First-principles data

MoO8W2Y (P2/c, No. 13)
functional: r2SCAN+U
average volume of yttrium atoms by Bader partitioning: 12.2 Å^3
average volume of tungsten atoms by Bader partitioning: 9.9 Å^3
average volume of molybdenum atoms by Bader partitioning: 12.7 Å^3
average volume of oxygen atoms by Bader partitioning: 12.9 Å^3